DFT results

When the (111) Ir3 Mn1 surface in Pm-3m (d_slab = 8.7 Å) is calculated with vdW-DF-cx, the calculated Eg is 0.0 eV. When the (11-20) surface of Ru5Ni3 in P-6m2 (6.6 Å film) is calculated with r2SCAN, the specific surface energy is 3.0 J/m². When the (001) Ga2 Mg5 Rh4 surface in P-1 (d_slab = 22.4 Å) is calculated with r2SCAN+D3(BJ)-ATM+SOC, the density of electronic states g(E) within roughly 0.2 eV on either side of the Fermi level is 0.315 states/eV per atom. When the (100) Cu1 Gd1 O1 Se1 surface in P4/nmm (d_slab = 3.9 Å) is calculated with PBEsol, the largest single-site spin moment (m_max) is 6.794 Bohr magnetons. When Mg substituting for Mn in AlB2-type MnB2 in P6/mmm (1 in 8) is calculated with PBEsol, the substitution energy is 1.3 eV. When V_Te^0 (site 3 of 3) in Hf2 S5 Te3 Zr2 in P1 (cell size N_atoms = 24) is calculated with rev-vdW-DF2, the density of electronic states g(E) within roughly 0.4 eV on either side of the Fermi level is 0.302 states/eV per atom. When Si_Ge (site 4 of 4) in Gd2 Ge2 O7 in P1 (on 1 of 8 sublattice sites) is calculated with PBEsol, the total magnetic moment per cell is 56 Bohr magnetons and the largest single-site spin moment (m_max) is 6.878 Bohr magnetons. We ran PBEsol+DMFT on a slab cut parallel to the (100) plane of B2 Fe4 Nb1 (around 8 Å in thickness, indices relative to the ordered structure's axes) and found that its calculated Eg is 0.0 eV. We ran r2SCAN+rVV10 on the (10-11) surface of YFe6Si6 in P6/mmm (3.7 Å film) (remark: doubtful: it includes the strain energy of another functional's geometry) and found that its specific surface energy is 2.1 J/m². We ran r2SCAN+SOC on Cu3 Hg4 Pt1 in Pmmm (remark: doubtful: it includes the strain energy of another functional's geometry) and found that its ΔHf is 0.1 eV per atom. We ran r2SCAN+rVV10 on Os_Ru in Ba2 Mg1 O6 Ru1 in Fm-3m (on 1 of 4 sublattice sites) (remark: not the ground state) and found that its density of electronic states g(E) within roughly 0.4 eV on either side of the Fermi level is 0.337 states/eV per atom, its spin polarization near the Fermi level is 70.08 %, its total magnetic moment per cell is 7.998 Bohr magnetons and its largest single-site spin moment (m_max) is 1.447 Bohr magnetons. We ran PBEsol on a (110) film of LaScAgGa (about 13 Å thick, with Sn for the outermost Ga) and found that its nearest-neighbor distance averaged over all atoms is 2.940 Å, its out-of-plane distance between the outermost atoms is 10.77 Å and its dNN between a substituted site and the rest of the film is 3.021 Å.